Simulation summary

formula & space group & system & theory & remark & result \\
\hline
SnSi8C & R3m & -2.4% uniaxial strain along [11-20] & LDA & - & density of states within about 0.2 eV of the Fermi level 0.119 states/eV per atom \\
Ca2Ir3As4 & P4mm & -1.5% uniaxial strain along [001] & rev-vdW-DF2 & - & density of states within about 0.2 eV of the Fermi level 0.402 states/eV per atom \\
Pt2NiSi3 & R3m & -1% biaxial strain in the (11-20) plane & HSE06 & - & density of states within about 0.2 eV of the Fermi level 0.289 states/eV per atom; energy relative to the unstrained cell 1.864 meV/atom; mean in-plane stress, positive in tension -1.790 GPa \\
Nb3Au & Pm-3n & +0.75% uniaxial strain along [001] & rMS-RPBEl & - & density of states within about 0.2 eV of the Fermi level 1.467 states/eV per atom \\
InAg2Sb & P4/mmm & - & HSE06 & - & density of states within about 0.2 eV of the Fermi level 0.372 states/eV per atom; mean Fermi velocity 9.884 10⁵ m/s \\
Sc2FeGa4Sn2 & I4/mmm & +1.5% biaxial strain in the (001) plane & r2SCAN+SOC & - & density of states within about 0.2 eV of the Fermi level 0.252 states/eV per atom \\
FeZn & P4/mmm & - & r2SCAN & - & density of states within about 0.2 eV of the Fermi level 0.409 states/eV per atom; mean Fermi velocity 5.811 10⁵ m/s; spin polarisation near the Fermi level -37.20 %; largest spin moment on one atom 2.722 μB \\
SrMg2Au2Sn2 & R-3m & - & PBEsol & - & density of states within about 0.2 eV of the Fermi level 0.251 states/eV per atom \\
Zr3NiGe2Si2 & Pmm2 & at 20 GPa & BEEF-vdW & - & density of states within about 0.2 eV of the Fermi level 0.387 states/eV per atom \\
body-centered cubic sodium & - & - & r2SCAN & - & density of states within about 0.2 eV of the Fermi level 0.438 states/eV per atom; mean Fermi velocity 11.32 10⁵ m/s \\
InGaNSb & P3m1 & at 6 GPa & r2SCAN & - & density of states within about 0.2 eV of the Fermi level 0.278 states/eV per atom \\
CuAuIn3 & P2/m & - & PBEsol & - & density of states within about 0.2 eV of the Fermi level 0.377 states/eV per atom \\
CaMg2Ir & Cmcm & - & SCAN & - & density of states within about 0.2 eV of the Fermi level 0.390 states/eV per atom \\
Al3As2Se & P-3m1 & - & HSE06 & - & density of states within about 0.2 eV of the Fermi level 0.146 states/eV per atom \\
Sn2PtTe6 & P-3m1 & -2.4% biaxial strain in the (10-10) plane & rev-vdW-DF2 & - & density of states within about 0.2 eV of the Fermi level 0.514 states/eV per atom; mean in-plane stress, positive in tension -1.744 GPa \\
HfPdNi2Si4 & Pm & +1.2% uniaxial strain along [001] & r2SCAN & doubtful: it relaxed to a cell whose proportions differ from the given one's by over 8% & density of states within about 0.2 eV of the Fermi level 0.370 states/eV per atom; energy relative to the unstrained cell 0.513 meV/atom; uniaxial stress, positive in tension 1.233 GPa \\